DFT results

We ran r2SCAN on Na2MnO2 [Immm] and found that its net magnetic moment is 0.00 μB/atom.

When LiZnGeTaN4 [I-4] is calculated with r2SCAN, the net magnetic moment is 0.00 μB/atom.

We ran HSE06 on magnesium germanium nitride (MgGeN2) [P41212] and found that its lattice thermal conductivity along a at 300 K by the Boltzmann equation in HSE06 is 47.61 W/(m K), its lattice thermal conductivity along b at 300 K by the Boltzmann equation in HSE06 is 47.61 W/(m K), its lattice thermal conductivity along c at 300 K by the Boltzmann equation in HSE06 is 55.28 W/(m K), its free path beyond which half of the heat is carried at 300 K by the Boltzmann equation in HSE06 is 219.9 nm, its mean lattice thermal conductivity with one isotope of each element at 300 K by the Boltzmann equation in HSE06 is 54.23 W/(m K) and its share of the heat-carrying phonons' scattering that is by four-phonon collisions at 300 K by the Boltzmann equation in HSE06 is 2.2 %.

When MgNa2Si [F-43m] is calculated with r2SCAN's bands fitted to HSE06's (with spin-orbit coupling), the band gap of the bands used, in HSE06 with spin-orbit coupling is 0.49 eV.

When As2TeO8 [P21/c] is calculated with HSE06, the theoretical least direct gap is 3.38 eV.

We ran r2SCAN on LaNiO2 [P4/mmm] and found that its density is 7.26 g/cm³, its energy above competing phases is 145 meV/atom, its cohesive energy is 6.02 eV/atom and its states at Fermi level is 0.10 per eV per atom.

When GaCuSi2As4 [I-4] is calculated with HSE06, the net magnetic moment is 0.00 μB/atom.

We ran Boltzmann equation in r2SCAN+rVV10 on K4GeTe4 [P-43n] (temperature: 300) and found that its mean lattice thermal conductivity at 300 K by the Boltzmann equation in r2SCAN is 0.53 W/(m K), its lattice thermal conductivity in its worst direction at 300 K by the Boltzmann equation in r2SCAN is 0.53 W/(m K), its ratio of the best direction's lattice thermal conductivity to the worst's at 300 K by the Boltzmann equation in r2SCAN is 1.00, its mean width of the phonons, as a share of their frequency, in r2SCAN with dispersion forces at 300 K is 4.7 % and its share of the lattice thermal conductivity that is tunnelling between modes in r2SCAN with dispersion forces at 300 K is 33 %.

We ran r2SCAN+rVV10 on silicon monoarsenide (SiAs) [R3m] and found that its bulk modulus is 38 GPa.

We ran r2SCAN on a (11-20)-oriented surface of barium sulphite (BaSO3) [R3m] and found that its ionization energy is 4.86 eV.

When alpha-divanadium pentoxide [Pmmn] (carriers: holes) is calculated with full matrix elements in PBEsol, on HSE06's bands, the hole mobility from full matrix elements is 7 cm²/(V s).

When cobalt rhodium oxide (CoRh2O4) [Pnma] is calculated with r2SCAN+U, the shear modulus is 70 GPa and the Young's modulus is 187 GPa.